Simulation summary

r2SCAN+rVV10 with HSE06 band edges predicts that hexagonal MoTe2(0001) covered by orthorhombic Ag2O3(010) has a valence offset (film less substrate) of -0.425 eV and a conduction offset (film less substrate) of 0.0670 eV.
r2SCAN with HSE06 band edges gives the Cr3Si/ZnSe(001) metal-semiconductor junction (remark: this method failed a lab check: a barrier's change between two contacts on one III–V crystal; this method failed a lab check: a barrier's change between two nitrides or other such compounds on Si or Ge) an electron barrier of 1.43 eV and a hole barrier of 0.859 eV.
r2SCAN+rVV10 predicts that body-centered tetragonal In(101)/rhombohedral RbYS2(10-14) has a shortest distance across of 2.69 Å and an interface dipole of 1.18 eV.
r2SCAN+rVV10 with HSE06 band edges predicts that WS2/ZrSe2 bilayer (remark: this method failed a lab check: barrier for holes) has a hole barrier from the lower sheet into the upper of -0.118 eV.
r2SCAN+rVV10 with HSE06 band edges predicts that trigonal Si3N4(10-10) covered by monoclinic PbTi3O7(100) has a valence offset (film less substrate) of -0.853 eV and a conduction offset (film less substrate) of -3.71 eV.
r2SCAN+rVV10 with HSE06 band edges predicts that cubic BeS(110) covered by ferroelectric orthorhombic ZrO2(100) has a valence offset (film less substrate) of -1.99 eV and a conduction offset (film less substrate) of -0.563 eV.
DD-RSH-CAM gives K3AlO3 (space group C2/m) a calculated excess of the least direct gap over the band gap by DD-RSH-CAM of 0.00 eV.
HSE06+SOC predicts that the interface of HgxCd1−xS (x = 0.625) with CdS, coherently strained to (001)-oriented InP has an electron barrier from the first layer into the second of 0.733 eV, a hole barrier from the first layer into the second of 0.432 eV, a calculated first layer's gap of 0.926 eV and a calculated second layer's gap of 2.09 eV.
HSE06+SOC gives AlAs0.8125P0.1875/In0.5Al0.5P on GaAs(001) an electron barrier from the first layer into the second of 0.0993 eV, a hole barrier from the first layer into the second of 0.141 eV, a calculated first layer's gap of 1.96 eV and a calculated second layer's gap of 2.20 eV.
r2SCAN+rVV10 with HSE06 band edges gives ML α-In2Se3 (tetrahedral In down)/Os(0001) (remark: the sheet didn't stay whole; this method failed a lab check: a barrier's change between two contacts, against spectra) an electron barrier of 0.00764 eV and a hole barrier of 1.53 eV.
r2SCAN meta-GGA predicts that Fe7Al (space group I4/mmm, tetragonal) has a largest atomic moment of 2.70 μB, a magnetisation of 2.16 T, a size of the spin polarisation at Fermi level of 27 % and a lead of parallel spins over the best other order of 89 meV per magnetic atom.
HSE06+SOC gives Al0.125Ga0.875As0.375Sb0.625/In0.5Al0.4375Ga0.0625As on GaAs0.375Sb0.625(001) an electron barrier from the first layer into the second of -0.187 eV, a hole barrier from the first layer into the second of 0.656 eV, a calculated first layer's gap of 0.741 eV and a calculated second layer's gap of 1.21 eV.
r2SCAN+rVV10 predicts that WC-type ZrTe(11-20)/rhombohedral Sb2Te3(0001) has a shortest distance across of 2.85 Å and an interface dipole of -0.883 eV.
r2SCAN+rVV10 gives cubic MgS(100)/cubic Bi2Sn2O7(110) a work of separation of 0.890 J/m², a shortest distance across of 2.00 Å and an interface dipole of 0.0282 eV.
r2SCAN+rVV10 predicts that Fddd TiGe2(111) on P63/mmc Mg(10-11) has a work of separation of 1.71 J/m², a shortest distance across of 2.58 Å and a contact potential of 0.609 eV.
r2SCAN+rVV10 predicts that fcc Cu(110)/orthorhombic Ba3P4(100) has a shortest distance across of 2.21 Å and an interface dipole of 1.54 eV.